{"formula": "AlₓGa₁₋ₓN (x = 0.75)/InₓAl₁₋ₓN (x = 0.25) heterojunction (substrate: In₀.₂₅Al₀.₇₅N(0001))", "xc": "HSE06 + spin-orbit coupling", "computed Eg(Al₀.₇₅Ga₀.₂₅N) [eV]": 4.36}
{"formula": "GaN/InₓAl₁₋ₓN (x = 0.25) heterojunction (substrate: GaN(10−10))", "xc": "HSE06 + spin-orbit coupling", "computed Eg(GaN) [eV]": 3.22}